Calculations on SrZrO3 in Pnma with HSE06 yield a computed Eg (direct) of 5.34 eV.
With HSE06+D3, we obtain for Bi2SrO6 in P-31m a computed Eg (direct) of 3.15 eV, a density of 7.22 g/cm3 and a decomposition energy ΔEd (compound minus competing phases) of 45 meV per atom.
Calculations on CoAsS in Pmn21 with HSE06 yield a computed Eg (direct) of 1.78 eV.
With HSE06, we obtain for kuksite (Pb3Zn3TeO14P2) a computed Eg (direct) of 4.90 eV, a computed band-gap energy (incl. SOC) of 4.46 eV, a density of 6.35 g/cm3 and a decomposition energy ΔEd (compound minus competing phases) of -28 meV per atom. In experiments on Pb3Zn3TeO14P2 (P321), the band gap is 4.9 eV (trigonal) and the density is 6.469 g/cm³ (trigonal, calculated from X-ray cell).
Calculations on AlSe in P63/mmc with HSE06 yield a computed Eg (direct) of 2.81 eV.
With HSE06, we obtain for InRb2Ge4As7 in Cm a computed Eg (direct) of 0.89 eV.
With r2SCAN+rVV10, we obtain for Rb2O2 in Immm a computed Eg (direct) of 2.29 eV.
With HSE06, we obtain for Ga2BeO4 in P21/m a computed Eg (direct) of 4.84 eV.